First-principles data

crystal	space group	method	G-modulus [GPa]	Young modulus [GPa]	Poisson's ratio	density [g cm⁻³]	bulk modulus −V(∂P/∂V) [GPa]	universal elastic anisotropy index
TiIr<sub>3</sub>Al<sub>2</sub>	No. 123	r²SCAN	123	318	0.29	13.5	250	0.21